TASK on r²SCAN geometries gives the F-43m InSb host with carbon incorporated at 1.56% of the antimony lattice positions (2.3×10²⁰ cm⁻³) (neutral dopant repeated periodically, cell clamped at the dopant-free r2SCAN+rVV10 lattice, SO coupling ignored) (remark: not checked against measurements) a dopant scattering potential for holes (rms matrix element times cell volume, between states 0.42 Å⁻¹ apart and 0.18 eV from the band edge) of 11 eV Å³. LAK on r²SCAN geometries predicts that GaAlAs$_{2}$ (P-4m2) at a substitutional Zn doping level of 1.4×10²¹/cm³ (12.5% of Ga positions) (ordered alloy phase, periodic dopants in the neutral charge state, undoped r2SCAN lattice vectors, spin-orbit effects omitted) (remark: not checked against measurements) has a dopant scattering potential for holes (rms matrix element times cell volume, between states 0.78 Å⁻¹ apart and 0.23 eV from the band edge) of 68 eV Å³. LAK on r²SCAN geometries gives V-doped Ge (Fd-3m, 3.4×10²⁰ cm⁻³, 0.781 at.% substitutional V) (neutral dopants arranged periodically, fixed undoped r2SCAN cell, without spin-orbit interaction, E$_{c}$ evaluated at L) (remark: not checked against measurements) a dopant scattering potential for holes (rms matrix element times cell volume, between states 0.48 Å⁻¹ apart and 0.28 eV from the band edge) of 48 eV Å³. r²SCAN predicts that the F-43m GaSb host with silicon incorporated at 3.12% of the antimony lattice positions (5.5×10²⁰ cm⁻³) (neutral dopant repeated periodically, cell clamped at the dopant-free r2SCAN+rVV10 lattice, SO coupling ignored) (remark: not checked against measurements) has a dopant scattering potential for holes (rms matrix element times cell volume, between states 0.52 Å⁻¹ apart and 0.30 eV from the band edge) of 25 eV Å³.